Simulation summary

compound  space group  system  theory  remark  result
Tl2O  R-3m  +1.5% uniaxial strain along [11-20]  r2SCAN+D3(BJ)  -  elastic strain energy 0.579 meV/atom; uniaxial tensile stress (negative in compression) 0.602 GPa
CoPt3  Pm-3m  -0.75% uniaxial strain along [110]  MACE-MPA-0 (machine-learned potential)  -  elastic strain energy 0.722 meV/atom; uniaxial tensile stress (negative in compression) -2.139 GPa
hexagonal SrNiO₃  P6₃/mmc, No. 194  +3% uniaxial deformation along [1-100], cell otherwise fixed  DFT (PBEsol)  -  elastic strain energy 5.569 meV/atom; uniaxial tensile stress (negative in compression) 4.863 GPa
tetragonal MoRu₂Ni  P4/mmm, No. 123  under uniaxial strain of +0.8% in the [100] direction  SevenNet-l3i5 (machine-learned potential)  -  elastic strain energy 0.527 meV/atom; uniaxial tensile stress (negative in compression) 1.557 GPa
tetragonal LuMn₂Sn₂  I4/mmm, No. 139  (100) plane strained biaxially by -1.5%  MACE-MPA-0 (machine-learned potential)  not the ground state  elastic strain energy 1.999 meV/atom; avg. in-plane stress (+ = tension) -1.076 GPa
monoclinic NbP₂  C2/m, No. 12  (010)-plane biaxial strain: -3%, cell clamped out of plane  PET-MAD-S 1.6 (machine-learned potential)  -  elastic strain energy 39.35 meV/atom; avg. in-plane stress (+ = tension) -14.24 GPa
orthorhombic Mn₃B₄  Immm, No. 71  (100) plane strained biaxially by -0.8%  MACE-MPA-0 (machine-learned potential)  -  elastic strain energy 1.865 meV/atom; avg. in-plane stress (+ = tension) -4.989 GPa
tetragonal MgRuCo₂C  P4/mmm, No. 123  (001)-plane biaxial strain: +3%, cell clamped out of plane  DFT-LDA  -  elastic strain energy 30.14 meV/atom; avg. in-plane stress (+ = tension) 12.15 GPa
scheelite ZrGeO₄  -  (001)-plane biaxial strain: -1.5%, cell clamped out of plane  r2SCAN meta-GGA  -  elastic strain energy 9.744 meV/atom; avg. in-plane stress (+ = tension) -9.592 GPa
rhombohedral K₃TeO₃F₃  R3, No. 146  (0001)-plane biaxial strain: +3%, cell clamped out of plane  SevenNet-l3i5+D3(BJ) (machine-learned potential)  -  elastic strain energy 8.270 meV/atom; avg. in-plane stress (+ = tension) 2.346 GPa
orthorhombic Ag₂O₃  Fdd2, No. 43  shear strain of +3.38% between the [010] and [001] directions  PET-OMat-S+D3(BJ) (machine-learned potential)  -  elastic strain energy 2.027 meV/atom; shear stress 1.528 GPa
tetragonal Mg₃TiRh₄  P4/mmm, No. 123  under uniaxial strain of +1.2% in the [001] direction  r2SCAN-L  doubtful  elastic strain energy 0.736 meV/atom
monoclinic PbTi₃O₇  P2₁/m, No. 11  under uniaxial strain of -1% in the [100] direction  DFT (PBEsol)  -  elastic strain energy 0.714 meV/atom; uniaxial tensile stress (negative in compression) -1.800 GPa
zinc blende HgSe  -  shear strain of +3.6% between the [110] and [001] directions  r2SCAN meta-GGA  -  elastic strain energy 2.473 meV/atom; shear stress 0.757 GPa
antifluorite K₂SnCl₆  -  under uniaxial strain of -1.5% in the [110] direction  PET-MAD-S 1.6 (machine-learned potential)  -  elastic strain energy 0.507 meV/atom; uniaxial tensile stress (negative in compression) -0.419 GPa
CoSn2  I4/mcm  +1.6% biaxial strain in the (100) plane  SevenNet-l3i5 (machine-learned potential)  -  elastic strain energy 3.431 meV/atom; avg. in-plane stress (+ = tension) 1.792 GPa